DFT results

Within PET-OMAD-S (machine-learned potential), rhombohedral BAlAsSb (R3m, no. 160) is found to have an elastic constant C44 of 33.51 GPa.

FeCo2Pd (P-6m2) was studied in PET-OMat-S (machine-learned potential), where its elastic constant C44 equals 39.62 GPa, its Poisson's ratio (Hill average) equals 0.359, its longitudinal speed of sound in a polycrystal equals 4.880 km/s, its transverse speed of sound in a polycrystal equals 2.288 km/s and its elastic Debye temperature equals 331.9 K.

Within MACE-MPA-0+D3(BJ) (machine-learned potential), ZnSiN2 (R3m) is found to have an elastic constant C44 of 68.67 GPa.

Within MACE-MPA-0 (machine-learned potential), tetragonal Na4MgAu (I422, no. 97) is found to have an elastic constant C44 of 7.13 GPa.

tetragonal ordered Ge0.25Si0.75 (P-4m2, no. 115) was studied in GFN1-xTB (tight binding), where its elastic constant C44 equals 52.02 GPa, its Poisson's ratio (Hill average) equals 0.276, its Vickers hardness (empirical estimate) equals 6.459 GPa, its longitudinal speed of sound in a polycrystal equals 6.913 km/s, its transverse speed of sound in a polycrystal equals 3.849 km/s and its elastic Debye temperature equals 451.6 K.

hexagonal PdCo5 (P-6m2, no. 187) was studied in SevenNet-l3i5 (machine-learned potential), where its elastic constant C44 equals 61.59 GPa.

tetragonal In2GaP3 (I-4m2, no. 119) (on the lattice of In2GaAs3) was studied in PET-OMat-S+D3(BJ) (machine-learned potential) (remark: doubtful: a control may not isolate what it is meant to, or may not be quite as described), where its elastic constant C44 equals 41.69 GPa.

trigonal zinc germanium nitride (P3m1, no. 156) (on the lattice of ZnSiN2) was studied in revPBE+D3(BJ), where its elastic constant C44 equals 29.76 GPa, its Poisson's ratio (Hill average) equals 0.393, its longitudinal speed of sound in a polycrystal equals 7.070 km/s, its transverse speed of sound in a polycrystal equals 2.969 km/s and its elastic Debye temperature equals 458.1 K.